First-principles data

| formula | symmetry | method | cesium 5p occupation number per atom | occupied Cs 5p band centre relative to E<sub>F</sub> [eV] | nickel 3d occupation number per atom | occupied Ni 3d band centre relative to E<sub>F</sub> [eV] | chlorine 3p occupation number per atom | occupied Cl 3p band centre relative to E<sub>F</sub> [eV] |
|---|---|---|---|---|---|---|---|---|
| cesium nickel chloride Cs<sub>3</sub>Ni<sub>2</sub>Cl<sub>8</sub> | C2, No. 5 | r2SCAN+U+rVV10 | 6.0 | -6.43 | 8.1 | -3.97 | 5.6 | -1.79 |